First-principles data

HSE06 run on a regular C-C bond with added N near the interface of SiO2 on the polar faces of 4H-SiC (model 4), 1.1 Å into the 4H-SiC from interface 1, the Si face, (0001), of 4H-SiC against SiO2 (remark: one site in one model; the defect moves or rebonds away from this site; not checked against measurements) finished: binding energy (positive if bound) relative to a free N atom (charge +2 before and after) = 4.59 eV, binding energy (positive if bound) relative to a free N atom (charge -1 before and after) = 5.19 eV, binding energy (positive if bound) relative to a free N atom (Fermi level at the CBM of 4H-SiC) = 3.97 eV
r2SCAN+rVV10 run on V_O + N near the interface of amorphous HfO2 on single-layer WS2, at a depth of 1.1 Å in amorphous HfO2 from interface 1 (remark: one site in one model; the defect moves or rebonds away from this site; a lower structure may be missing; not checked against measurements) finished: binding energy (positive if bound) relative to a free N atom (charge +2 before and after) = 1.74 eV, binding energy (positive if bound) relative to a free N atom (Fermi level at the VBM of monolayer WS2) = 1.85 eV, binding energy (positive if bound) relative to a free N atom (Fermi level at mid-gap of monolayer WS2) = 2.71 eV, binding energy (positive if bound) relative to a free N atom (Fermi level at the CBM of monolayer WS2) = 4.35 eV
HISS run on (V_O + N) near the interface of GaN(0001) with overlying Al2O3, a-Al2O3/GaN(000-1) N-face, interface 2, 1.1 Å into the a-Al2O3 (remark: one site in one model; not checked against measurements) finished: binding energy (positive if bound) relative to a free N atom (charge +1 before and after) = 5.19 eV
HISS run on oxygen-vacancy–nitrogen complex near the interface of a-SiO2-capped β-Ga2O3(-201), depth 1.0 Å in β-Ga2O3 (from interface 1) (remark: one site in one model; the passivant doesn't stay bonded at the defect; includes a wider rearrangement of the stack; not checked against measurements) finished: binding energy (positive if bound) relative to a free N atom (Fermi level at the VBM of β-Ga2O3) = 8.70 eV